DFT results

monoclinic Na3Ag2F4Br (Cm)
functional: r2SCAN+D3(BJ)
m_e*: 0.47 m0

TiCuB (Cmcm), -2.25% biaxial strain in the (001) plane
functional: r2SCAN
remark: without LO-TO splitting
highest phonon wavenumber at q = 0 (without LO–TO splitting): 835 cm-1

monoclinic ordered LuAl0.5Ga0.5N2 (C2/m)
functional: LDA
remark: doubtful: it includes the strain energy of another functional's geometry
E_form: -1.45 eV/atom

CaY2O4 (Fd-3m)
functional: DD-RSH-CAM+SOC
calculated band gap: 7.39 eV

LiTlZrF6 (P312), +3% biaxial strain in the (0001) plane, other dimensions held
functional: HSE06
calculated band gap: 6.88 eV

tetragonal Mg4IrCu (I422), external pressure of 5 GPa
functional: r2SCAN+SOC
volume per atom: 16.9 Å^3/atom

tetragonal Ba3GaO5 (I4/mcm)
functional: r2SCAN
density of states within about 0.4 eV of the Fermi energy: 1.038 states/eV per atom
highest Γ-point phonon frequency of the simulation cell: 640.4 cm-1

orthorhombic ScHfZr2 (Cmmm)
functional: PET-MAD-S 1.6 (machine-learned potential)
Hill shear modulus: 21.85 GPa
VRH Young's modulus: 59.14 GPa
Hill-averaged Poisson ratio: 0.353
longitudinal sound velocity v_l (polycrystalline): 3.662 km s⁻¹
transverse wave speed c_T in a polycrystalline solid: 1.744 km s⁻¹
θ_D^el: 204.0 K

tetragonal SnFBr (P4/nmm)
functional: HSE06
calculated band gap: 2.88 eV

tetragonal TaPt (P4/nmm), +3% (100) biaxial strain, out-of-plane dimension fixed
functional: EAM (force field)
frequency of the lowest Γ-point optical mode (negative values denote imaginary frequencies): 80.43 cm-1

Mg6Cu2Pd (P-3m1)
functional: r2SCAN
density: 4.022 g/cm^3
mean nearest-neighbor separation: 2.690 angstrom
lattice parameter a: 4.608 angstrom
length of lattice vector c: 8.516 angstrom
average distance from the Cu site to its 14 nearest neighbors: 3.004 angstrom

tetragonal ordered Ti4FeZn0.5Cd0.5 (I4/mmm), +0.75% [001] uniaxial strain
functional: PET-OMat-S (machine-learned potential)
volume per atom: 15.9 Å^3/atom

cubic RbKO (F-43m)
functional: HSE06
calculated direct band gap: 3.412 eV
median energy of optical excitations: 9.281 eV

BaAlAu2Zn (I-4m2)
functional: optB86b-vdW
E_form: -0.58 eV/atom

wurtz-kesterite Cu2ZnSiS4, +1.5% (001) biaxial strain, out-of-plane dimension fixed
functional: r2SCAN
static dielectric constant κ: 9.0

orthorhombic LaAuGaAl2 (Imm2)
functional: LDA
density of states within about 0.2 eV of the Fermi energy: 0.270 states/eV per atom